{"formula": "Br₂PRbTi", "sg": "P-6m2", "case": "Br_P (q = 0), 35 atoms/cell", "xc": "PBEsol", "near-Fermi-level density of states (DOS, window half-width ≈ 0.4 eV) [states/eV per atom]": 0.261}
{"formula": "MoNb₂ReS₈", "sg": "Pmm2", "case": "V_Nb (q = 0) (site 2 of 2), 24 atoms/cell", "xc": "r2SCAN+rVV10", "near-Fermi-level density of states (DOS, window half-width ≈ 0.4 eV) [states/eV per atom]": 0.537}
{"formula": "MoS₄Ta", "sg": "P-6m2", "case": "Cl_S (next to 3 Ta), 6.25% Cl doping, -1% biaxial strain in the (0001) plane", "xc": "PBE+D3(BJ)", "near-Fermi-level density of states (DOS, window half-width ≈ 0.4 eV) [states/eV per atom]": 0.246}
{"formula": "MoNbSSe₃", "sg": "P3m1", "case": "V_Nb (q = 0), 24 atoms/cell", "xc": "LDA", "remark": "doubtful: the average over energy may be far from the value at the Fermi level itself, and can even change the other way", "near-Fermi-level density of states (DOS, window half-width ≈ 0.4 eV) [states/eV per atom]": 0.296}
{"formula": "MoS₂Se₂Ti", "sg": "P3m1", "case": "As_S (next to 3 Mo), x_As = 25%", "xc": "rev-vdW-DF2", "near-Fermi-level density of states (DOS, window half-width ≈ 0.4 eV) [states/eV per atom]": 0.509}
{"formula": "ReS₃TeW", "sg": "P2₁/m", "xc": "r2SCAN+rVV10", "near-Fermi-level density of states (DOS, window half-width ≈ 0.4 eV) [states/eV per atom]": 0.356}
{"formula": "Hf3S2Se2Te2", "case": "neutral Hf vacancy (next to 1 S, 3 Se and 2 Te) in a sheet, 27-atom cell", "xc": "r2SCAN", "near-Fermi-level density of states (DOS, window half-width ≈ 0.4 eV) [states/eV per atom]": 0.235}
{"formula": "NiTe₂", "sg": "C2/m", "case": "Cr_Ni, doped at 1 in 8, biaxially strained by -0.75% in the (10-10) plane", "xc": "rev-vdW-DF2", "near-Fermi-level density of states (DOS, window half-width ≈ 0.4 eV) [states/eV per atom]": 0.517, "DOS spin polarization near EF [%]": -0.42, "total magnetic moment per cell [μ_B]": 2.756, "largest atomic spin magnetic moment [μ_B]": 2.700}
{"formula": "ScSe₂TaTe₂", "sg": "P3m1", "case": "Bi_Te (next to 3 Ta), x_Bi = 25%", "xc": "PBE+rVV10L", "near-Fermi-level density of states (DOS, window half-width ≈ 0.4 eV) [states/eV per atom]": 0.522}
{"formula": "Bi₂In₅P₃", "sg": "I-4m2", "case": "Si_In (site 3 of 3), x_Si = 10%", "xc": "rVV10", "near-Fermi-level density of states (DOS, window half-width ≈ 0.4 eV) [states/eV per atom]": 0.148}
{"formula": "anti-CdI2-type OTi₂", "sg": "P-3m1", "xc": "GFN1-xTB (tight binding)", "near-Fermi-level density of states (DOS, window half-width ≈ 0.4 eV) [states/eV per atom]": 2.356}
{"formula": "MgTiCo6C2", "sg": "P4/mmm", "case": "neutral C vacancy, 40-atom cell", "xc": "PBEsol", "near-Fermi-level density of states (DOS, window half-width ≈ 0.4 eV) [states/eV per atom]": 0.650, "DOS spin polarization near EF [%]": -14.18, "total magnetic moment per cell [μ_B]": 3.897, "largest atomic spin magnetic moment [μ_B]": 0.474}
{"formula": "Si₂Tc₂Th", "sg": "I4/mmm", "case": "Ga_Si, ε_biaxial = +1.6%, strain plane (001) in the ordered-cell basis, doping level 1/10", "xc": "PBEsol", "near-Fermi-level density of states (DOS, window half-width ≈ 0.4 eV) [states/eV per atom]": 0.884}
{"formula": "AgAl", "sg": "R-3m", "xc": "LDA", "near-Fermi-level density of states (DOS, window half-width ≈ 0.4 eV) [states/eV per atom]": 0.335}
{"formula": "L10 AuPd", "sg": "P4/mmm", "xc": "r2SCAN+rVV10", "remark": "doubtful", "near-Fermi-level density of states (DOS, window half-width ≈ 0.4 eV) [states/eV per atom]": 0.635}
{"formula": "CoCuSi₄", "sg": "R-3m", "case": "Ge_Si (10-fold site), +4.5% (0001) biaxial strain ({111} of the parent cubic lattice), 1 out of 16 replaced", "xc": "SCAN", "near-Fermi-level density of states (DOS, window half-width ≈ 0.4 eV) [states/eV per atom]": 0.316}